First-principles data

Compound; Space group; Functional; Remark; Mixing energy relative to ScSeO and LaSeO in the Cmce structure [meV atom⁻¹]
LaScSe2O2; Aea2; LDA; doubtful: it includes the strain energy of another functional's geometry; 68.72
La3ScSe4O4; C2; MACE-MPA-0 (machine-learned potential); doubtful: the cell and its end members may not have kept one structure; 18.97